{"formula": "Cl:Si0.5Ge0.5(100)-(2×1) with both atoms of every dimer singly Cl-terminated", "case": "N atom (bonded to 2 C and Hf, and to Si of the surface) of intact adsorbed Hf(NMe2)4, θ = 0.82 nm⁻²", "xc": "HSE06 ΔSCF on r2SCAN+rVV10 geometries", "remark": "not checked against measurements; one random arrangement of the alloy; at best metastable, as a reacted form is lower", "core-level N 1s binding-energy shift (relative to N bonded to 2 C and Hf in gaseous Hf(NMe2)4) [eV]": 1.77}
{"formula": "Si3N4 on Si(001)", "case": "N atom (bonded to 3 Si at 1.73 to 1.74 Å; 2.8 Å from the defect's centre; 3.7 Å into the amorphous Si3N4 from the other interface) at an N vacancy (charge 0; spin moment 1 μB; 4.3 Å into the amorphous Si3N4 from the interface) in a stack", "xc": "r2SCAN ΔSCF on HSE06 geometries", "remark": "atoms' shifts narrowly missed their lab check; one small model of the interface; the mean of any spin-split line", "core-level N 1s binding-energy shift (relative to the mean line inside the amorphous Si3N4 without the defect) [eV]": 0.10}
{"formula": "gallium nitride", "case": "(Be_Ga–P_N) defect complex, charge +1, atom: N with 1 Be at 1.73 Å, 1 P at 1.89 Å and 2 Ga at 2.04 to 2.05 Å, 1.7 Å from the defect", "xc": "r2SCAN ΔSCF", "remark": "such values missed their lab check", "core-level N 1s binding-energy shift (relative to the perfect crystal) [eV]": 1.04, "initial-state part of the N 1s shift (relative to the perfect crystal) [eV]": 1.26, "final-state (screening) part of the N 1s shift (relative to the perfect crystal) [eV]": -0.22}
{"formula": "a-Al2O3 (7.2 OH/nm²)", "case": "N atom (bonded to C and Ta; accepting an H bond from O) of intact adsorbed Ta(NtBu)(NEt2)3, θ = 0.45 nm⁻²", "xc": "HSE06 ΔSCF on r2SCAN+rVV10 geometries", "remark": "not checked against measurements; one small patch, and a learned potential made the glass; the surface is metastable, as it has a lower form; at best metastable, as a reacted form is lower", "core-level N 1s binding-energy shift (relative to N bonded to C and Ta in gaseous Ta(NtBu)(NEt2)3) [eV]": -0.52}
{"formula": "(101)-oriented α-cristobalite SiO2 with a single-silanol surface concentration of 4.9 × 10¹⁴ cm⁻²", "case": "N atom (in C4H12N2P; bonded to 2 C and P; one of 2 alike) of the adsorbed product of the step O-H* + P(NMe2)3 → O-P(NMe2)2* + HNMe2, θ = 0.61 nm⁻²", "xc": "HSE06 ΔSCF on r2SCAN+rVV10 geometries", "remark": "not checked against measurements; the product may have lower forms", "core-level N 1s binding-energy shift (relative to N bonded to 2 C and P in gaseous P(NMe2)3) [eV]": 0.76}
{"formula": "diamond (carbon)", "case": "(N_C–Sn_C) defect complex, charge +1, atom: N with 3 C at 1.51 Å and 1 Sn at 1.91 Å, part of the defect", "xc": "r2SCAN ΔSCF", "remark": "such values missed their lab check; one k-point can split like atoms by about 0.3 eV", "core-level N 1s binding-energy shift (relative to N on C's site at charge +1) [eV]": -1.37, "initial-state part of the N 1s shift (relative to N on C's site at charge +1) [eV]": -1.60, "final-state (screening) part of the N 1s shift (relative to N on C's site at charge +1) [eV]": 0.23}
{"formula": "adsorbate-free In2O3(111) in the bixbyite structure", "case": "N atom (bonded to 2 H and C, and to In of the surface; donating an H bond to O) of intact adsorbed aniline, θ = 0.56 nm⁻²", "xc": "r2SCAN ΔSCF on r2SCAN+rVV10 geometries", "remark": "not checked against measurements", "core-level N 1s binding-energy shift (relative to N bonded to 2 H and C in gaseous aniline) [eV]": 0.15, "initial-state part of the N 1s shift (relative to N bonded to 2 H and C in gaseous aniline) [eV]": 1.71, "final-state (screening) part of the N 1s shift (relative to N bonded to 2 H and C in gaseous aniline) [eV]": -1.56}
{"formula": "gaseous disilazane", "case": "N atom (bonded to H and 2 Si), gas phase, single molecule", "xc": "CCSD(T) with a fixed core hole on r2SCAN+rVV10 geometries", "core-level N 1s binding-energy shift (relative to N bonded to 3 H in gaseous NH3) [eV]": -1.22}
{"formula": "bare W(110)", "case": "N atom (in C8H24N4Ta; bonded to 2 C and Ta, and to W of the surface; one of 3 alike) of the adsorbed product of the step Ta(NMe2)5 → Ta(NMe2)4* + NMe2*, coverage 0.88 per nm²", "xc": "RPBE ΔSCF on r2SCAN+rVV10 geometries", "remark": "not checked against measurements; the product may have lower forms", "core-level N 1s binding-energy shift (relative to N bonded to 2 C and Ta in gaseous Ta(NMe2)5, a mean over 5 such atoms, after adding the adsorbate-free surface's work function) [eV]": 1.07}
{"formula": "clean Cu(111)", "case": "N atom (bonded to C and W) of intact adsorbed W(NtBu)2(NMe2)2, θ = 0.67 nm⁻²", "xc": "PBEsol ΔSCF on r2SCAN+rVV10 geometries", "remark": "not checked against measurements; a charge-transfer final state, so the main line may lie higher", "core-level N 1s binding-energy shift (relative to N bonded to C and W in gaseous W(NtBu)2(NMe2)2, after adding the adsorbate-free surface's work function) [eV]": 0.15}
{"formula": "dimerized Si(100) (2×1) with a monolayer of F, one on each dimer atom", "case": "N atom (bonded to 2 C and Ta; one of 4 alike) of intact adsorbed Ta(NMe2)5, θ = 0.85 nm⁻²", "xc": "HSE06 ΔSCF on r2SCAN+rVV10 geometries", "remark": "not checked against measurements; at best metastable, as a reacted form is lower", "core-level N 1s binding-energy shift (relative to N bonded to 2 C and Ta in gaseous Ta(NMe2)5, a mean over 5 such atoms) [eV]": 0.88}
{"formula": "NH/TiN(111) (1 ML, bulk-continuation N sites)", "case": "N atom (in C7H13N2Ti; bonded to 2 H and Ti; accepting an H bond from N, donating an H bond to N) of the adsorbed product of the step N-Ti(C5H5)(NMe2)2* + NH3 → N-Ti(C5H5)(NH2)(NMe2)* + HNMe2 (earlier: TiCp(NMe2)3 binds at N-H and loses NMe2 as HNMe2), θ = 1.08 nm⁻²", "xc": "PBEsol ΔSCF on r2SCAN+rVV10 geometries", "remark": "not checked against measurements; an idealized termination; the product may have lower forms; the hole is probably overscreened in this small cell", "core-level N 1s binding-energy shift (relative to N bonded to 3 H in gaseous NH3, after adding the adsorbate-free surface's work function) [eV]": -4.78}
{"formula": "bare Al(111)", "case": "N atom (in H3N2; bonded to 2 H and N, and to Al of the surface) of the adsorbed product of the step N2H4 → NHNH2* + H* (N2H4 dissociates at a bond to H), coverage 0.91 per nm²", "xc": "PBEsol ΔSCF on r2SCAN+rVV10 geometries", "remark": "not checked against measurements; the product may have lower forms", "core-level N 1s binding-energy shift (relative to N bonded to 2 H and N in gaseous N2H4, after adding the adsorbate-free surface's work function) [eV]": -0.87}
{"formula": "clean monoclinic HfO2(-111) surface", "case": "N atom (bonded to 2 C and Hf) of intact adsorbed HfCp(NMe2)3, θ = 0.76 nm⁻²", "xc": "PBEsol ΔSCF on r2SCAN+rVV10 geometries", "remark": "not checked against measurements", "core-level N 1s binding-energy shift (relative to N bonded to 2 C and Hf in gaseous HfCp(NMe2)3, a mean over 3 such atoms) [eV]": -0.43}
{"formula": "Al0.25Ga0.75N coherently grown on (0001)-oriented GaN", "case": "N atom (bonded to 3 Ga at 1.87 to 2.00 Å and 1 Al at 1.94 Å; 3.2 Å from the defect's centre; 1.0 Å into the Al0.25Ga0.75N from the interface at the Ga face (0001) of GaN) at an N vacancy (charge +3; 1.6 Å into the GaN from the interface at the Ga face (0001) of GaN) in a stack", "xc": "HSE06 ΔSCF", "remark": "atoms' shifts narrowly missed their lab check; one small model of the interface; the alloy is an ordered stand-in", "core-level N 1s binding-energy shift (relative to the same atom without the defect) [eV]": 1.40}
{"formula": "alpha-tin monoxide", "case": "(N_O–V_O) defect complex, charge +1, atom: N with 4 Sn at 2.15 to 2.24 Å, part of the defect", "xc": "HSE06 ΔSCF on r2SCAN geometries", "remark": "such values missed their lab check", "core-level N 1s binding-energy shift (relative to N on O's site at charge -1) [eV]": 0.63}
{"formula": "aluminum nitride", "case": "(Be_Al–Y_Al) defect complex, charge -1, atom: N with 1 Be at 1.74 Å, 2 Al at 1.83 Å and 1 Y at 2.13 Å, 1.7 Å from the defect", "xc": "PBEsol ΔSCF on r2SCAN geometries", "remark": "such values missed their lab check", "core-level N 1s binding-energy shift (relative to the perfect crystal) [eV]": -1.47}
{"formula": "Al2O3-covered GaN(0001)", "case": "N atom (bonded to 1 H at 1.01 Å and 3 Ga at 1.95 to 1.97 Å; bonded to the added H; 1.2 Å into the GaN from the interface at the Ga face (0001) of GaN) at interstitial H (charge +1; 2.2 Å into the GaN from the interface at the Ga face (0001) of GaN) in a stack", "xc": "HSE06 ΔSCF", "remark": "atoms' shifts narrowly missed their lab check; one small model of the interface; the glass has partly ordered", "core-level N 1s binding-energy shift (relative to the mean line inside the GaN without the defect) [eV]": 1.33}
{"formula": "bare Pd(111)", "case": "N atom (in C6H18N3Si; bonded to 2 C and Si) of reacted SiH(NMe2)3 (split into C6H18N3Si (on Pd) and H (on Pd)), coverage 0.95 per nm²", "xc": "r2SCAN ΔSCF on r2SCAN+rVV10 geometries", "remark": "not checked against measurements; other products may be lower", "core-level N 1s binding-energy shift (relative to N bonded to 2 C and Si in gaseous SiH(NMe2)3, after adding the adsorbate-free surface's work function) [eV]": -0.22, "initial-state part of the N 1s shift (relative to N bonded to 2 C and Si in gaseous SiH(NMe2)3, after adding the adsorbate-free surface's work function) [eV]": 1.69, "final-state (screening) part of the N 1s shift (relative to N bonded to 2 C and Si in gaseous SiH(NMe2)3, after adding the adsorbate-free surface's work function) [eV]": -1.91}
{"formula": "amorphous InGaZnO4 with 6.9 OH per nm²", "case": "N atom (bonded to H, C and Si) of intact adsorbed SiH2(NHtBu)2, coverage 0.43 per nm²", "xc": "PBEsol ΔSCF on r2SCAN+rVV10 geometries", "remark": "not checked against measurements; one small patch, and a learned potential made the glass; the surface is metastable, as it has a lower form; a bond of the surface opens", "core-level N 1s binding-energy shift (relative to N bonded to H, C and Si in gaseous SiH2(NHtBu)2) [eV]": -1.11}
{"formula": "SiO2 with an underlying Si3N4 layer", "case": "N atom (bonded to 3 Si at 1.71 to 1.75 Å; 2.8 Å from the defect's centre; 6.4 Å into the amorphous Si3N4 from the other interface) at an N vacancy (charge +1; 6.2 Å into the amorphous Si3N4 from the interface) in a stack", "xc": "PBEsol ΔSCF on HSE06 geometries", "remark": "atoms' shifts narrowly missed their lab check; one small model of the interface", "core-level N 1s binding-energy shift (relative to the mean line inside the amorphous Si3N4 without the defect) [eV]": 0.51, "initial-state part of the N 1s shift (relative to the mean line inside the amorphous Si3N4 without the defect) [eV]": 0.58, "final-state (screening) part of the N 1s shift (relative to the mean line inside the amorphous Si3N4 without the defect) [eV]": -0.07}
{"formula": "Si3N4/GaN stack with interfaces on the polar GaN faces", "case": "N atom (bonded to 3 Si at 1.66 to 1.73 Å; 2.3 Å from the defect's centre; 3.9 Å into the amorphous Si3N4 from the interface at the N face (000-1) of GaN) at an N vacancy (charge -1; 4.0 Å into the amorphous Si3N4 from the interface at the N face (000-1) of GaN) in a stack", "xc": "HSE06 ΔSCF", "remark": "atoms' shifts narrowly missed their lab check; one small model of the interface; a bond of the stack has broken; includes this model's interface dipole", "core-level N 1s binding-energy shift (relative to the mean line inside the GaN without the defect) [eV]": -0.79}
{"formula": "bare Ge(100) in the p(2×2) buckled-dimer reconstruction", "case": "N atom (bonded to 2 C and Sn; one of 2 alike) of intact adsorbed Sn(NMe2)4, θ = 0.78 nm⁻²", "xc": "HSE06 ΔSCF on r2SCAN+rVV10 geometries", "remark": "not checked against measurements; at best metastable, as a reacted form is lower; less sure, as electrons probably drifted into a level that the hole pulls down", "core-level N 1s binding-energy shift (relative to N bonded to 2 C and Sn in gaseous Sn(NMe2)4) [eV]": -0.07}
{"formula": "β-Si3N4(0001) (6.0 NH2/nm², 6.0 NH/nm²)", "case": "N atom (in Cl5H5HfN3Si2; bonded to 2 H and Hf; accepting an H bond from N) of the adsorbed product of the step Hf-N-H* + Si2Cl6 → Hf-N-Si(SiCl3)Cl2* + HCl (earlier: HfCl4 binds at N-H and loses Cl as HCl, then NH3 replaces the grafted group's Cl with NH2, releasing HCl (three times); SiCl3 = trichlorosilyl), θ = 0.67 nm⁻²", "xc": "PBEsol ΔSCF on r2SCAN+rVV10 geometries", "remark": "not checked against measurements; the product may have lower forms", "core-level N 1s binding-energy shift (relative to N bonded to 3 H in gaseous NH3) [eV]": -4.19}
{"formula": "Al2O3-covered Al0.25Ga0.75N(0001)", "case": "N atom (bonded to 2 Al at 1.89 to 1.90 Å and 2 Ga at 1.96 to 1.97 Å; 3.2 Å from the defect's centre; 4.1 Å into the Al0.25Ga0.75N from the interface at the Ga face (0001) of Al0.25Ga0.75N) at an N vacancy (charge 0; spin moment 1 μB; 4.0 Å into the Al0.25Ga0.75N from the interface at the Ga face (0001) of Al0.25Ga0.75N) in a stack", "xc": "HSE06 ΔSCF", "remark": "atoms' shifts narrowly missed their lab check; one small model of the interface; the glass has partly ordered; the mean of any spin-split line", "core-level N 1s binding-energy shift (relative to the same atom without the defect) [eV]": -0.21}
{"formula": "HfSiO4", "sg": "I41/amd", "case": "N on O's site next to P on Si's site, charge 0, atom: N with 1 P at 1.55 Å and 2 Hf at 2.11 to 2.21 Å, part of the defect", "xc": "PBEsol ΔSCF on r2SCAN geometries", "remark": "such values missed their lab check", "core-level N 1s binding-energy shift (relative to N on O's site at charge -1) [eV]": 1.26}
{"formula": "monoclinic ZrO2(-111) hydroxylated to 4.5 bridged OH groups/nm²", "case": "N atom (bonded to H and 2 C, and to Zr of the surface) of intact adsorbed HNMe2, θ = 0.75 nm⁻²", "xc": "r2SCAN ΔSCF on r2SCAN+rVV10 geometries", "remark": "not checked against measurements", "core-level N 1s binding-energy shift (relative to N bonded to H and 2 C in gaseous HNMe2) [eV]": -0.25, "initial-state part of the N 1s shift (relative to N bonded to H and 2 C in gaseous HNMe2) [eV]": 1.40, "final-state (screening) part of the N 1s shift (relative to N bonded to H and 2 C in gaseous HNMe2) [eV]": -1.65}
{"formula": "bixbyite yttrium oxide", "case": "(Al_Y–N_O) defect complex, charge +3, on the Y site with 6 O at 2.25 to 2.33 Å, atom: N with 2 O at 1.48 to 1.51 Å, 1 Al at 1.91 Å and 2 Y at 2.65 to 2.88 Å, part of the defect", "xc": "r2SCAN ΔSCF", "remark": "such values missed their lab check", "core-level N 1s binding-energy shift (relative to N on O's site at charge -1) [eV]": 7.55, "initial-state part of the N 1s shift (relative to N on O's site at charge -1) [eV]": 6.67, "final-state (screening) part of the N 1s shift (relative to N on O's site at charge -1) [eV]": 0.88}
{"formula": "Al2SiO5-covered GaN(0001)", "case": "N atom (bonded to 1 Ge at 1.80 Å and 3 Ga at 2.00 to 2.08 Å; bonded to the added Ge; 1.5 Å into the GaN from the interface at the Ga face (0001) of GaN) at a Ga dangling bond (backed by three N) with Ge in place of the Ga (charge +2; 1.3 Å into the GaN from the interface at the Ga face (0001) of GaN) in a stack", "xc": "HSE06 ΔSCF", "remark": "atoms' shifts narrowly missed their lab check; one small model of the interface", "core-level N 1s binding-energy shift (relative to the mean line inside the GaN without the defect) [eV]": 1.91}
{"formula": "hydroxylated β-Ga2O3(010) (5.8 terminal OH/nm², 5.8 bridging OH/nm²)", "case": "N atom (in C4H13N2OSn; bonded to 2 C and Sn) of the adsorbed product of the step O-Sn(NMe2)3* + H2O → O-Sn(NMe2)2(OH)* + HNMe2 (earlier: Sn(NMe2)4 binds at O-H and loses NMe2 as HNMe2), θ = 0.73 nm⁻²", "xc": "r2SCAN ΔSCF on r2SCAN+rVV10 geometries", "remark": "not checked against measurements; the product may have lower forms", "core-level N 1s binding-energy shift (relative to N bonded to 2 C and Sn in gaseous Sn(NMe2)4) [eV]": -0.28, "initial-state part of the N 1s shift (relative to N bonded to 2 C and Sn in gaseous Sn(NMe2)4) [eV]": 0.48, "final-state (screening) part of the N 1s shift (relative to N bonded to 2 C and Sn in gaseous Sn(NMe2)4) [eV]": -0.76}
{"formula": "(110) surface of molybdenum with a 2×1 superstructure of oxygen in threefold hollows at half-monolayer coverage", "case": "N atom (in C9H24N3Zr; bonded to 2 C and Zr; one of 2 alike) of reacted Zr(NEtMe)4 (split into C9H24N3Zr (on Mo and O) and C3H8N (on Mo)), θ = 0.55 nm⁻²", "xc": "PBEsol ΔSCF on r2SCAN+rVV10 geometries", "remark": "not checked against measurements; other products may be lower", "core-level N 1s binding-energy shift (relative to N bonded to 2 C and Zr in gaseous Zr(NEtMe)4, after adding the adsorbate-free surface's work function) [eV]": 0.07}